| formula | case | functional | remark | result |
|---|---|---|---|---|
| the reaction CH3N(C)CHCN(CH)CH3* → CH3N(C)CHCN(C)CH3* + H* on Co(0001) | - | r2SCAN+rVV10//rev-vdW-DF2 | not checked against measurements | reaction energy for separately adsorbed reactants and products -0.18 eV |
| splitting of an adsorbed CO species into atomic C and atomic O, both adsorbed on Mo(111) | - | rev-vdW-DF2 | not checked against measurements | reaction energy for separately adsorbed reactants and products -0.90 eV |
| the reaction Ta(NH3)F2* → Ta(NH3)F* + F* on N-terminated ε-TaN(10-11) | - | r2SCAN+rVV10//rev-vdW-DF2 | this method puts whole depositions too far uphill | reaction energy for separately adsorbed reactants and products -0.13 eV |
| clean C54-TiSi₂(001) | reaction MoO2Cl2 → MoO2Cl* + Cl* at a full inhibitor layer of butanethiol (bound by BuSH → C4H9S* + H*; 5.1 per nm²), less one molecule per cell,, in-plane cell area 1.57 nm² | optB88-vdW//r2SCAN+rVV10 | not checked against measurements; other bonds change too; the slab has a lower form | reaction energy from the separated reactants to the adsorbed products -2.23 eV |
| loss of one H atom from adsorbed CH₃C(N)CH₂O to the Cu(111) surface, leaving CH₃C(N)CHO* and H* | - | optB88-vdW//rev-vdW-DF2 | not checked against measurements | reaction energy for separately adsorbed reactants and products 0.19 eV |
| reaction AlCpI2* → AlCpI* + I* on Al/Rh-terminated RhAl(110) | - | rev-vdW-DF2 | this method puts whole depositions too far uphill | reaction energy for separately adsorbed reactants and products -0.51 eV |
| clean Pt(111) | reaction MoCl5 → MoCl4* + Cl* at a full inhibitor layer of bis(dimethylamino)dimethylsilane (bound by SiMe2(NMe2)2 → SiC6H17N2* + ½ H2; 1.2 per nm²), in-plane cell area 1.67 nm² | rev-vdW-DF2//r2SCAN+rVV10 | not checked against measurements | reaction energy from the separated reactants to the adsorbed products -3.00 eV |
| fluorinated silicate glass (SiOF) containing 7 at.% F (Si₃₆F₈O₆₈ cell) | reaction Si-F + HCl → Si-Cl + HF of one molecule with one Si-F bond, minimum from a search over such bonds | rev-vdW-DF2 on r2SCAN+rVV10 geometries | the same calculation in r2SCAN+rVV10 missed its lab check on reaction energies; the glass is a bond-switching model | reaction energy ΔE (from the isolated molecule and bare glass, byproduct released as gas, negative if favorable) 0.37 eV |